Mg4PtZn2 in R-3m was studied in DFT (r2SCAN), where its mean Bader basin volume (Mg) equals 7.0 Å³, its mean Bader basin volume (Pt) equals 34.5 Å³ and its mean Bader basin volume (Zn) equals 32.7 Å³.

Cu3GeBr2F6 in C2/m was studied in r2SCAN+U, where its mean Bader basin volume (Cu) equals 13.0 Å³, its mean Bader basin volume (Ge) equals 5.5 Å³, its mean Bader basin volume (Br) equals 28.1 Å³ and its mean Bader basin volume (F) equals 13.5 Å³.

ZnCr2N in R3m was studied in DFT (r2SCAN), where its mean Bader basin volume (Cr) equals 10.7 Å³, its mean Bader basin volume (Zn) equals 15.4 Å³ and its mean Bader basin volume (N) equals 9.3 Å³.

PdCo2Sc5 in I4/mcm was studied in DFT (r2SCAN), where its mean Bader basin volume (Sc) equals 13.0 Å³, its mean Bader basin volume (Co) equals 24.1 Å³ and its mean Bader basin volume (Pd) equals 37.1 Å³.

Within DFT (r2SCAN), SnZnCuZr in Pmmm is found to have a mean Bader basin volume (Zr) of 15.0 Å³, a mean Bader basin volume (Cu) of 16.2 Å³, a mean Bader basin volume (Zn) of 16.3 Å³ and a mean Bader basin volume (Sn) of 22.6 Å³.

BaIn2P2 in P21/m was studied in r2SCAN+rVV10, where its mean Bader basin volume (Ba) equals 27.6 Å³, its mean Bader basin volume (In) equals 24.1 Å³ and its mean Bader basin volume (P) equals 30.2 Å³.

Within DFT (r2SCAN), FeMn2V8 in C2/m is found to have a mean Bader basin volume (V) of 11.6 Å³, a mean Bader basin volume (Mn) of 14.6 Å³ and a mean Bader basin volume (Fe) of 15.4 Å³.

Within DFT (r2SCAN), Zn2Ir3MgY3 in Amm2 is found to have a mean Bader basin volume (Y) of 15.0 Å³, a mean Bader basin volume (Mg) of 6.3 Å³, a mean Bader basin volume (Ir) of 30.5 Å³ and a mean Bader basin volume (Zn) of 15.7 Å³.